Calculated properties

Formula	Case	Functional	Remark	Gibbs energy of reaction at 25 °C [kJ/mol]
reaction CH3COOH + Zr(OH)3(OZr(OH)3) → Zr(OH)3(OC(O)(CH3)) + Zr(OH)4 in aqueous solution	undissociated molecules at 1 mol/L in pure water, no explicit solvent	DLPNO-CCSD(T)/CBS//B3LYP-D4 plus ωB97M-V/SMD solvation	checked against only a few measurements	16.2
aqueous reaction HOOCCOOH + Zr(OH)3(OZr(OH)3) → Zr(OH)3(OC(O)(C(O)(OH))) + Zr(OH)4	undissociated molecules at 1 mol/L in pure water, no explicit solvent	r2SCAN-D4/SMD//B3LYP-D4	checked against only a few measurements	-2.1
CH3C(O)OOH + SiH2(OH)(SiH3) → CH3COOH + SiH(OH)2(SiH3) (in water)	undissociated molecules at 1 mol/L in pure water, no explicit solvent	PBE0-D3(BJ)/SMD//B3LYP-D4	checked against only a few measurements	-429.8
HCl + Ge(OH)3(NHGeF3) → GeF3Cl + Ge(OH)3(NH2) (in water)	undissociated molecules at 1 mol/L in pure water, no explicit solvent	DLPNO-CCSD(T)/CBS//B3LYP-D4 plus ωB97M-V/SMD solvation	checked against only a few measurements	-13.5
S(O)2(OH)(OOH) + Si2H6 → H2SO4 + SiH2(OH)(SiH3) (in water)	undissociated molecules at 1 mol/L in pure water, no explicit solvent	r2SCAN-D4/SMD//B3LYP-D4	checked against only a few measurements	-415.6
SiHF(SiH3)2 + HOCl → HCl + SiF(OH)(SiH3)2 (in water)	undissociated molecules at 1 mol/L in pure water, no explicit solvent	r2SCAN-D4/SMD//B3LYP-D4	checked against only a few measurements	-347.2
reaction H3PO4 + Si(OH)3(OSi(OSiH3)3) → Si(OH)3(OP(O)(OH)2) + Si(OH)(OSiH3)3 in aqueous solution	undissociated molecules at 1 mol/L in pure water, no explicit solvent	ωB97M-V/C-PCM//B3LYP-D4	checked against only a few measurements	9.0
HF + Al(OH)2(NHAlF(OH)(H2O))(H2O) → Al(OH)2(NH2)(H2O) + AlF2(OH)(H2O) in aqueous solution	undissociated molecules at 1 mol/L in pure water, no explicit solvent	PBE0-D3(BJ)/SMD//B3LYP-D4	checked against only a few measurements; the continuum hydrates HF too weakly	-80.3
aqueous reaction CH3C(O)OOH + Si(OH)3(Ge(SiH3)3) → CH3COOH + Si(OH)3(OGe(SiH3)3)	undissociated molecules at 1 mol/L in pure water, no explicit solvent	r2SCAN-D4/SMD//B3LYP-D4	checked against only a few measurements	-426.2
reaction H3PO4 + Al(OH)2(AsH2)(H2O) → P(O)(OH)2(OAl(OH)2(H2O)) + AsH3 in aqueous solution	undissociated molecules at 1 mol/L in pure water, no explicit solvent	LC-ωPBE-D3(BJ)/SMD//B3LYP-D4	checked against only a few measurements	-118.6
transformation of SiF3(OGa(OH)2(H2O)) into SiF3(OH) and Ga(OH)3(H2O) by reaction with H2O under aqueous conditions	undissociated molecules at 1 mol/L in pure water, no explicit solvent	DLPNO-CCSD(T)/CBS//B3LYP-D4 plus ωB97M-V/SMD solvation	checked against only a few measurements	20.6
the aqueous reaction CH3C(O)OOH + GeH2F(SiH3) → CH3COOH + GeH2F(OSiH3)	undissociated molecules at 1 mol/L in pure water, no explicit solvent	r2SCAN-D4/SMD//B3LYP-D4	checked against only a few measurements	-432.0